{"compound": "NbC", "space_group": "Fm3̄m", "system": "Os_Nb", "method": "DFT (r2SCAN)", "Bader charge of Os [e]": 0.78, "magnetic moment of Os [μB]": 0, "relaxation volume [Å³]": -2.3, "shortest Os-C distance [Å]": 2.15}
{"compound": "TaN", "space_group": "P6̄m2", "system": "osmium diffusing by the vacancy mechanism, replacing nitrogen, with a nitrogen-site vacancy as its partner", "method": "DFT (r2SCAN)", "Bader charge of Os (at the transition state) [e]": -1.56, "magnetic moment of Os (at the transition state) [μB]": 0, "relaxation volume (at the transition state) [Å³]": 19.8, "shortest Os-N distance (at the transition state) [Å]": 2.24, "shortest Os-Ta distance (at the transition state) [Å]": 2.33}
{"compound": "Mo₃Si", "space_group": "Pm3̄n", "system": "osmium diffusing interstitially", "method": "DFT (r2SCAN)", "Bader charge of Os (at the transition state) [e]": -1.62, "magnetic moment of Os (at the transition state) [μB]": 0, "relaxation volume (at the transition state) [Å³]": 26.0, "shortest Os-Si distance (at the transition state) [Å]": 2.11, "shortest Os-Mo distance (at the transition state) [Å]": 2.44}